DFT results

transition-state theory with Eckart tunneling on ωB97M-V//ωB97X-D3(BJ) predicts that the gas-phase reaction Ru(C2H5)Cp(CO)2 + cyclo[CH2SiH2CH2SiH2] → Ru(CH2SiH2CH2SiH2CH2CH3)Cp(CO)2 (second reactant: a molecular model of a carbosilane ring of two Si; surface modeled: a low-k organosilicate) (remark: not checked against measurements; part of the path wasn't followed, so the barrier may be higher) has a base-10 logarithm of the limiting high-pressure rate constant k$_{∞}$ in cm³ molecule⁻¹ s⁻¹ at 100 °C of -47.4, a base-10 logarithm of the limiting high-pressure rate constant k$_{∞}$ in cm³ molecule⁻¹ s⁻¹ at 200 °C of -40.7, a base-10 logarithm of the limiting high-pressure rate constant k$_{∞}$ in cm³ molecule⁻¹ s⁻¹ at 300 °C of -36.3 and a base-10 logarithm of the limiting high-pressure rate constant k$_{∞}$ in cm³ molecule⁻¹ s⁻¹ at 400 °C of -33.2.